Calculations on a pair of neutral Br and Cs atoms in vacuum (lowest electronic state identified) with scalar-relativistic r²SCAN yield an energy difference ΔE between the second-lowest and lowest electronic configurations found at a separation of 0.45 Å of 0.79 eV, an energy difference ΔE between the second-lowest and lowest electronic configurations found at a separation of 0.6 Å of 0.10 eV, an energy difference ΔE between the second-lowest and lowest electronic configurations found at a separation of 0.7 Å of 0.74 eV, an energy difference ΔE between the second-lowest and lowest electronic configurations found at a separation of 0.8 Å of 0.70 eV, an energy difference ΔE between the second-lowest and lowest electronic configurations found at a separation of 0.9 Å of 0.67 eV and an energy difference ΔE between the second-lowest and lowest electronic configurations found at a separation of 1 Å of 0.62 eV.
Calculations on a pair of neutral Al and Fe atoms in vacuum (lowest electronic state identified) with scalar-relativistic r²SCAN yield an energy difference ΔE between the second-lowest and lowest electronic configurations found at a separation of 0.6 Å of 0.30 eV, an energy difference ΔE between the second-lowest and lowest electronic configurations found at a separation of 0.7 Å of 0.20 eV, an energy difference ΔE between the second-lowest and lowest electronic configurations found at a separation of 0.8 Å of 0.23 eV, an energy difference ΔE between the second-lowest and lowest electronic configurations found at a separation of 0.9 Å of 0.72 eV, an energy difference ΔE between the second-lowest and lowest electronic configurations found at a separation of 1 Å of 0.91 eV and an energy difference ΔE between the second-lowest and lowest electronic configurations found at a separation of 1.1 Å of 0.13 eV.
Calculations on a pair of neutral He and Pt atoms in vacuum (lowest electronic state identified) with scalar-relativistic r²SCAN yield an energy difference ΔE between the second-lowest and lowest electronic configurations found at a separation of 1.5 Å of 0.82 eV, an energy difference ΔE between the second-lowest and lowest electronic configurations found at a separation of 1.6 Å of 0.47 eV, an energy difference ΔE between the second-lowest and lowest electronic configurations found at a separation of 1.8 Å of 0.06 eV, an energy difference ΔE between the second-lowest and lowest electronic configurations found at a separation of 2 Å of 0.06 eV, an energy difference ΔE between the second-lowest and lowest electronic configurations found at a separation of 2.2 Å of 0.06 eV and an energy difference ΔE between the second-lowest and lowest electronic configurations found at a separation of 2.4 Å of 0.05 eV.
With scalar-relativistic r²SCAN, we obtain for a pair of neutral Si and Mn atoms in vacuum (lowest electronic state identified) an energy difference ΔE between the second-lowest and lowest electronic configurations found at a separation of 0.8 Å of 0.17 eV, an energy difference ΔE between the second-lowest and lowest electronic configurations found at a separation of 0.9 Å of 0.25 eV, an energy difference ΔE between the second-lowest and lowest electronic configurations found at a separation of 1 Å of 0.01 eV, an energy difference ΔE between the second-lowest and lowest electronic configurations found at a separation of 1.1 Å of 0.38 eV, an energy difference ΔE between the second-lowest and lowest electronic configurations found at a separation of 1.2 Å of 0.05 eV and an energy difference ΔE between the second-lowest and lowest electronic configurations found at a separation of 1.3 Å of 0.20 eV.
With scalar-relativistic r²SCAN, we obtain for a pair of neutral Li and Se atoms in vacuum (lowest electronic state identified) an energy difference ΔE between the second-lowest and lowest electronic configurations found at a separation of 1.5 Å of 0.89 eV, an energy difference ΔE between the second-lowest and lowest electronic configurations found at a separation of 1.6 Å of 0.44 eV, an energy difference ΔE between the second-lowest and lowest electronic configurations found at a separation of 1.8 Å of 0.16 eV and an energy difference ΔE between the second-lowest and lowest electronic configurations found at a separation of 2 Å of 0.48 eV.
Calculations on a pair of neutral Fe and As atoms in vacuum (lowest electronic state identified) with scalar-relativistic r²SCAN yield an energy difference ΔE between the second-lowest and lowest electronic configurations found at a separation of 1 Å of 0.17 eV, an energy difference ΔE between the second-lowest and lowest electronic configurations found at a separation of 1.1 Å of 0.08 eV, an energy difference ΔE between the second-lowest and lowest electronic configurations found at a separation of 1.2 Å of 0.14 eV, an energy difference ΔE between the second-lowest and lowest electronic configurations found at a separation of 1.3 Å of 0.08 eV, an energy difference ΔE between the second-lowest and lowest electronic configurations found at a separation of 1.4 Å of 0.30 eV and an energy difference ΔE between the second-lowest and lowest electronic configurations found at a separation of 1.5 Å of 0.29 eV.
Calculations on a pair of neutral Rb and Sn atoms in vacuum (lowest electronic state identified) with scalar-relativistic r²SCAN yield an energy difference ΔE between the second-lowest and lowest electronic configurations found at a separation of 0.3 Å of 0.42 eV, an energy difference ΔE between the second-lowest and lowest electronic configurations found at a separation of 0.35 Å of 0.32 eV, an energy difference ΔE between the second-lowest and lowest electronic configurations found at a separation of 0.4 Å of 0.15 eV, an energy difference ΔE between the second-lowest and lowest electronic configurations found at a separation of 0.5 Å of 0.50 eV, an energy difference ΔE between the second-lowest and lowest electronic configurations found at a separation of 0.6 Å of 0.15 eV and an energy difference ΔE between the second-lowest and lowest electronic configurations found at a separation of 0.7 Å of 0.21 eV.
Calculations on a pair of neutral Zn and Ge atoms in vacuum (lowest electronic state identified) with scalar-relativistic r²SCAN yield an energy difference ΔE between the second-lowest and lowest electronic configurations found at a separation of 0.35 Å of 0.25 eV, an energy difference ΔE between the second-lowest and lowest electronic configurations found at a separation of 0.4 Å of 0.78 eV, an energy difference ΔE between the second-lowest and lowest electronic configurations found at a separation of 0.45 Å of 0.13 eV, an energy difference ΔE between the second-lowest and lowest electronic configurations found at a separation of 0.5 Å of 0.33 eV, an energy difference ΔE between the second-lowest and lowest electronic configurations found at a separation of 0.9 Å of 0.52 eV and an energy difference ΔE between the second-lowest and lowest electronic configurations found at a separation of 1 Å of 0.37 eV.
With scalar-relativistic r²SCAN, we obtain for a pair of neutral Sr and Lu atoms in vacuum (lowest electronic state identified) an energy difference ΔE between the second-lowest and lowest electronic configurations found at a separation of 0.35 Å of 0.82 eV, an energy difference ΔE between the second-lowest and lowest electronic configurations found at a separation of 0.4 Å of 0.63 eV, an energy difference ΔE between the second-lowest and lowest electronic configurations found at a separation of 0.45 Å of 0.53 eV, an energy difference ΔE between the second-lowest and lowest electronic configurations found at a separation of 0.5 Å of 0.24 eV, an energy difference ΔE between the second-lowest and lowest electronic configurations found at a separation of 0.6 Å of 0.19 eV and an energy difference ΔE between the second-lowest and lowest electronic configurations found at a separation of 0.7 Å of 0.14 eV.
Calculations on a pair of neutral Ba and La atoms in vacuum (lowest electronic state identified) with scalar-relativistic r²SCAN yield an energy difference ΔE between the second-lowest and lowest electronic configurations found at a separation of 0.35 Å of 0.80 eV, an energy difference ΔE between the second-lowest and lowest electronic configurations found at a separation of 0.4 Å of 0.31 eV, an energy difference ΔE between the second-lowest and lowest electronic configurations found at a separation of 0.45 Å of 0.98 eV, an energy difference ΔE between the second-lowest and lowest electronic configurations found at a separation of 0.7 Å of 0.15 eV, an energy difference ΔE between the second-lowest and lowest electronic configurations found at a separation of 0.8 Å of 0.76 eV and an energy difference ΔE between the second-lowest and lowest electronic configurations found at a separation of 1.2 Å of 0.57 eV.
Calculations on an isolated pair of neutral Ga and Tl atoms (lowest electronic state found) with scalar-relativistic r²SCAN yield an energy difference ΔE between the second-lowest and lowest electronic configurations found at a separation of 2.2 Å of 0.75 eV and an energy difference ΔE between the second-lowest and lowest electronic configurations found at a separation of 2.4 Å of 0.34 eV.
With scalar-relativistic r²SCAN, we obtain for an isolated pair of neutral Ne and Hf atoms (lowest electronic state found) an energy difference ΔE between the second-lowest and lowest electronic configurations found at a separation of 0.25 Å of 0.81 eV, an energy difference ΔE between the second-lowest and lowest electronic configurations found at a separation of 0.7 Å of 0.29 eV, an energy difference ΔE between the second-lowest and lowest electronic configurations found at a separation of 0.8 Å of 0.24 eV, an energy difference ΔE between the second-lowest and lowest electronic configurations found at a separation of 0.9 Å of 0.73 eV, an energy difference ΔE between the second-lowest and lowest electronic configurations found at a separation of 1 Å of 0.72 eV and an energy difference ΔE between the second-lowest and lowest electronic configurations found at a separation of 1.1 Å of 0.72 eV.